{"formula": "KYIn2Cl6", "sg": "R3", "case": "R3 order with 70% unlike pairs", "xc": "DFT-PBEsol", "remark": "doubtful: it relaxed to a cell whose proportions differ from the given one's by over 8%", "configurational energy relative to the ordered R3 structure containing 100% unlike pairs [meV atom⁻¹]": 2.650}
{"formula": "Ge2O6SnZn", "sg": "R3", "case": "R3 ordering, 58% unlike pairs", "xc": "DFT-PBEsol", "configurational energy relative to the ordered R3 structure containing 100% unlike pairs [meV atom⁻¹]": 1.748}
{"formula": "Cl6InNa2Sc", "sg": "R3", "case": "R3 ordering, 50% unlike pairs", "xc": "MS1", "remark": "doubtful: it includes the strain energy of another functional's geometry", "configurational energy relative to the ordered R3 structure containing 100% unlike pairs [meV atom⁻¹]": -4.035}
{"formula": "NiGaSi2O6", "sg": "R3", "case": "R3 order with 50% unlike pairs", "xc": "DFT-PBEsol", "remark": "doubtful", "configurational energy relative to the ordered R3 structure containing 100% unlike pairs [meV atom⁻¹]": -65.63}
{"formula": "Cl6LiNaPb2", "sg": "R3", "case": "R3 ordering, 38% unlike pairs", "xc": "DFT-HSE06", "configurational energy relative to the ordered R3 structure containing 100% unlike pairs [meV atom⁻¹]": 17.55}
{"formula": "BiLiO6Sc2", "sg": "R3", "case": "R3 ordering, 25% unlike pairs", "xc": "RPA@r2SCAN", "configurational energy relative to the ordered R3 structure containing 100% unlike pairs [meV atom⁻¹]": -11.80}
{"formula": "AsMg2O6Y", "sg": "R3", "case": "R3 ordering, 23% unlike pairs", "xc": "DFT-PBEsol", "configurational energy relative to the ordered R3 structure containing 100% unlike pairs [meV atom⁻¹]": 0.853}
{"formula": "Br6In2KSc", "sg": "R3", "case": "R3 ordering, 70% unlike pairs", "xc": "DFT-r2SCAN", "remark": "doubtful: a label or description may not fit the structure that was computed", "configurational energy relative to the ordered R3 structure containing 100% unlike pairs [meV atom⁻¹]": 1.414}
{"formula": "Al2O6PbZr", "sg": "R3", "case": "R3 ordering, 50% unlike pairs", "xc": "DFT-r2SCAN", "configurational energy relative to the ordered R3 structure containing 100% unlike pairs [meV atom⁻¹]": 64.17}
{"formula": "CdCr2VO6", "sg": "R3", "case": "R3 order with 12% unlike pairs", "xc": "DFT-r2SCAN", "remark": "doubtful: the run may have ended in a false, metastable or unconverged electronic or spin state", "configurational energy relative to the ordered R3 structure containing 100% unlike pairs [meV atom⁻¹]": 4.963}
{"formula": "F6HgMgNa2", "sg": "R3", "case": "R3 ordering, 50% unlike pairs", "xc": "vdW-DF", "remark": "doubtful: it includes the strain energy of another functional's geometry", "configurational energy relative to the ordered R3 structure containing 100% unlike pairs [meV atom⁻¹]": 4.921}
{"formula": "Bi2NaO6Ta", "sg": "R3", "case": "R3 ordering, 29% unlike pairs", "xc": "DFT-PBEsol", "configurational energy relative to the ordered R3 structure containing 100% unlike pairs [meV atom⁻¹]": 33.10}
{"formula": "BiLaMg2O6", "sg": "R3", "case": "R3 ordering, 25% unlike pairs", "xc": "DFT-HSE06", "configurational energy relative to the ordered R3 structure containing 100% unlike pairs [meV atom⁻¹]": 39.01}
{"formula": "KScBi2O6", "sg": "R3", "case": "R3 order with 50% unlike pairs", "xc": "DFT-PBEsol", "configurational energy relative to the ordered R3 structure containing 100% unlike pairs [meV atom⁻¹]": -2.920}